Computed values

## neutral loss of NCO on electron ionization of gaseous SiCl2(NCO) (products: SiCl2⁺ + NCO + 2 e⁻)
ωB97M-V//ωB97X-D3(BJ) results
remark: not checked against measurements
thermochemical threshold energy at 0 K: 12.61 eV

## ZrO2:Sc (Pca2₁, 6.25% cation-site substitution, 1.56% of O sites vacant for charge balance), +2% biaxially strained (111) film, disorder represented by a single Zr30Sc2O63 SQS, concerted polarization flip along the tetragonal pathway
r²SCAN+rVV10 results
remark: not checked against measurements
switching barrier: 24.5 meV per formula unit
energy of the reversed state relative to the start, with the dopants left in place: 7.5 meV per formula unit
spontaneous polarization (half the charge switched along c): 43.7 μC/cm²
spontaneous polarization (normal to the film): 24.8 μC/cm²

## bare monoclinic WO3(001), ordered monolayer of the alcohol C18H38O (R-OH → RO* + H*, R = octadecyl, H* on a surface anion), 3.69 molecules per nm², 2 per cell
rev-vdW-DF2 results
remark: this kind of calculation missed its lab check; such tilts were far too large; protons moved, so the layer isn't quite the equation's product
mean tilt of the tails from the surface normal: 49 degrees

## MoF3(ad) → MoF2(ad) + F(ad) on β-Mo2N(001) (Mo/N-terminated)
harmonic transition-state theory on rev-vdW-DF2 results
remark: this method missed its lab check on barriers
log10 of the forward rate constant in s⁻¹ (200 °C): 7.5
log10 of the forward rate constant in s⁻¹ (300 °C): 8.4
log10 of the forward rate constant in s⁻¹ (400 °C): 9.1
log10 of the backward rate constant in s⁻¹ (300 °C, per site at unit coverages): 8.3

## amorphous indium gallium zinc oxide with an atomic ratio of In:Ga:Zn = 1:3:2, O atom (bonded to 2 Ga and 1 Zn; 2.63 Å from the defect) at an O vacancy (charge +2; the missing O was bonded to 2 In, 1 Ga and 1 Zn; nearest metals In at 2.1 Å, Ga at 2.2 Å, Zn at 2.5 Å, Zn at 3.6 Å and In at 3.6 Å)
HSE06 on r²SCAN geometries results
remark: such values missed their lab check; a learned potential made the glass
quadrupole coupling C_Q of ¹⁷O: -3.13 MHz

## bare, unpassivated (110) NiAl, surface Al atom (bonded to 6 Ni and 2 Al, and to O of the adsorbate; 0.2 Å above the adsorbate-free surface's top heavy atom) beside intact adsorbed iPrOH, adsorbed at a surface density of 1.08 × 10¹⁴ per cm²
r²SCAN on r²SCAN+rVV10 geometries results
Bader charge of Al (ground state): 1.77 e
Bader charge of Al (with the core hole, counting its charge): 0.36 e

## diffusion of subsurface O toward the Rh(111) surface, least strongly bound atom of the O adlayer (5.3 nm⁻², 3 per cell), from its lowest-energy site within 2.15 Å below the surface to its lowest-energy adsorption site, other adatoms remaining on the surface
r²SCAN+rVV10 on rescaled rev-vdW-DF2 geometries results
remark: not checked against measurements; the slab may have a lower magnetic state
overall barrier (without zero-point energy): 0.16 eV

## Te-doped Ag Σ5 (310)[001] symmetric tilt grain boundary (fcc), solute coverage of one atom per 1.07 nm²
GGA-PBEsol results
remark: only its sign in r2SCAN was checked against measurements
Rice-Wang change in the work of separation per solute atom (negative if embrittling) (solute left where the cleavage finds it): -0.57 eV

## alpha-quartz SiO2 (P3221), C on Si's site next to Sn on Si's site, charge 0, C1 symmetry, local vibrational mode: the 2nd highest of 5, in a phonon gap
HSE06 at r²SCAN's lattice results
remark: its lab check passed, but had no case like this; the structure may be metastable in r2SCAN
harmonic wavenumber: 1051 cm-1

## melt-quenched amorphous InGaZnO4 (quench rate 270 K/ps), Zn atom (with a share of the trapped electrons; neighbours O at 1.97, 2.13 and 2.17 Å; nearest metal In at 2.63 Å; 1.83 Å from the defect) at an O vacancy holding one H (charge -1; as H on metal; the missing O was bonded to 2 In, 1 Ga and 1 Zn; nearest metals Zn at 1.8 Å, In at 1.8 Å, Ga at 1.9 Å, In at 2.7 Å and Ga at 3.3 Å)
HSE06 ΔSCF on r²SCAN geometries results
remark: not checked against measurements; a learned potential made the glass; it may ionize in a larger cell; metals trap two of the electrons, and in HSE06 such forms are almost never as stable as charge +1; includes a lasting rearrangement of the glass; without the cell's charged background, about 0.2 eV higher per unit of positive charge
core-level Zn 2p binding-energy shift (relative to its element's mean in the defect-free film): -0.11 eV

## reaction Pt(acac)2(g) + 1/2 Si2H6(g) → PtSi(s) + 2 CH3C(O)CHCCH2(g) + 1/2 H2(g) + 2 H2O(g), acac: acetylacetonate
r²SCAN+rVV10//rev-vdW-DF2 results
remark: this method missed its lab check, putting depositions too far uphill
electronic reaction energy: 0.88 eV
reaction free energy with each gas at 1 bar (200 °C): -1.73 eV
reaction free energy with each gas at 1 bar (300 °C): -2.24 eV
reaction free energy with each gas at 1 bar (400 °C): -2.75 eV

## isolated neutral K–Ba diatomic system, collision: head-on, energy: CM frame, electronic state: lowest found
scalar-relativistic LDA results
remark: not checked against measurements
distance of closest approach (at 1 eV): 2.700 Å
distance of closest approach (at 3 eV): 2.280 Å
distance of closest approach (at 10 eV): 1.881 Å
distance of closest approach (at 30 eV): 1.530 Å
distance of closest approach (at 100 eV): 1.170 Å
distance of closest approach (at 300 eV): 0.872 Å

## CH3C(CH2)CH2* → CH3C(CH)CH2* + H* on Al/Sc-terminated Al3Sc(111)
optB88-vdW//rev-vdW-DF2 results
remark: not checked against measurements
reaction energy (each species adsorbed separately): -0.26 eV

## a rearranged form of fluorinated monoclinic HfO2(-111), with F, after replacing 0.8 O per nm² by 2 F each, 1.31 nm² cell
rev-vdW-DF2//r²SCAN+rVV10 results
remark: a rebuilt layer, which a real surface needn't reach
shift of the vacuum level from the unmodified surface (against the potential deep in the slab): 0.44 eV

## second transition state in the aqueous cleavage of the Si-Ge bond of Si(GeH3)(OH)2-GeH3 (a cluster model of SiGe) by F⁻ with NH4⁺, 3 further explicit waters, etchant at 1 mol/L, its parts already together, associative path; at this point: Si-Ge breaks
ωB97M-V/SMD//B3LYP-D4 results
Si-Ge Wiberg bond order (bond to the leaving group): 0.36
intrinsic atomic orbital charge on the central Si: 1.47 e
intrinsic atomic orbital charge on the leaving Ge: -0.26 e

## an adlayer of atomic Mo on Si-terminated tetragonal MoSi2(112), 1.24 nm² cell
rev-vdW-DF2 results
work function (6.5 per nm²): 4.11 eV
mean Bader charge per adsorbate (6.5 per nm²): 0.08 e
work function (17.7 per nm²): 4.44 eV
mean Bader charge per adsorbate (17.7 per nm²): 0.05 e
work function (19.4 per nm²): 4.26 eV
mean Bader charge per adsorbate (19.4 per nm²): 0.04 e